arsenic (C2/m, monoclinic) by DFT (PBEsol) => lattice parameter c 2.698 angstrom, density ρ 6.369 g/cm³, average distance from each atom to its closest neighbor 2.691 angstrom, average bond length from As to its 6 closest atoms 2.693 angstrom [experimental value: As (R-3m): density 5.75 g/cm³ (printed as specific gravity)]
Na2YbCdSb2 (Pmc21), In substituting for Cd, 1 in 4 by DFT (PBEsol) (remark: doubtful) => lattice parameter c 7.541 angstrom
AlZnLa (P4/nmm, tetragonal), Y substitutional on La, 25% Y-doped by r2SCAN meta-GGA (remark: doubtful) => lattice parameter c 7.513 angstrom
CsGeBiBr$_{6}$ (P312, trigonal), Te substitutional on Br, sublattice concentration 1/18 by DFT (PBEsol) => lattice parameter c 7.919 angstrom, average distance from the dopant site to its 2 nearest neighbors 2.845 angstrom, change in average atomic volume -1.447 %